Calculated properties

anti-CdI2-type Ag2F, (10-10) slab, 7.6 Å thick by DFT-PBEsol => ⟨d_NN⟩ 2.349 Å, film thickness t from the outermost nuclear positions 6.311 Å, smallest interatomic separation 2.333 Å
AuZn (#194), (10-10) slab, 3.4 Å thick by DFT-PBEsol => ⟨d_NN⟩ 2.486 Å, film thickness t from the outermost nuclear positions 1.429 Å, smallest interatomic separation 2.486 Å